Computed values

[r²SCAN] Mg6Cu2In [Immm, no. 71], face: (0 1 0), rich: In: surface energy of the most stable (010) termination in the In-rich limit = 0.71 J m-2
[r²SCAN] CeZnGe [P63/mmc, no. 194]: D_calc = 6.91 g/cc, ΔE vs. competing phases = -79 meV/atom, cohesive energy per atom = 3.85 eV/atom, total density of states (TDOS) at EF = 0.28 per eV per atom
[r²SCAN] NbMoNi6 [Pmm2, no. 25], (100)-oriented surface, spin-restricted: γ_surf = 2.45 J m-2
[r²SCAN] Li2SnN2 [P-3m1], (0001) surface: E_vac − E_VBM = 2.91 eV
[r²SCAN] Sm3TmO6 [R-3, no. 148], (21-34)-oriented surface (remark: 4f levels left out): electron affinity (semilocal DFT) = 0.54 eV
[r2SCAN+rVV10] Sc6N5 [C2/m, no. 12], (131)-oriented surface: work function Φ = 2.59 eV
[r²SCAN] PtCr7N16 [Amm2, no. 38]: largest local moment = 1.73 μB, net magnetization = 0.10 T, unsigned degree of spin polarisation at EF = 2 %
[r2SCAN+rVV10] BaCuBr3 [P21/c], (011) surface: γ_surf = 0.30 J m-2
[r²SCAN] YZr5N4 [C2/m, no. 12], Si_i center: binding energy of an extra silicon atom to the host lattice = -0.10 eV, volume change on inserting one Si atom = 16.0 Å3, net cell magnetic moment change ΔM for one added Si atom = 0.00 μB
[HSE] SrCuScTe3 [Cmcm, no. 63]: theoretical smallest valence-to-conduction band separation at the same k-point = 1.22 eV
[r²SCAN] Mn2FeGa3 [Cmce, no. 64]: average volume per atom = 13.7 Å³ per atom
[r2SCAN+rVV10] Er2MgSe4 [Pnma, no. 62]: average volume per atom = 27.0 Å³ per atom
[r2SCAN+U+rVV10] CrTi2O6 [P-31m, no. 162], (11-22)-oriented surface: γ_surf = 1.05 J m-2
[G0W0 from r2SCAN (with r2SCAN's spin-orbit coupling added)] RbInH2 [Cmcm, no. 63]: theoretical G0W0+SOC direct band gap = 2.03 eV, theoretical direct QP gap minus fundamental QP gap (G_0W_0, SOC included) = 0.03 eV
[r²SCAN] Ba2Lu2O5 [Pbam, no. 55]: high-frequency dielectric constant ε∞ (r2SCAN) = 3.94
[r2SCAN+rVV10] La3RhBi [Pnma], (102) surface: γ_surf = 0.93 J m-2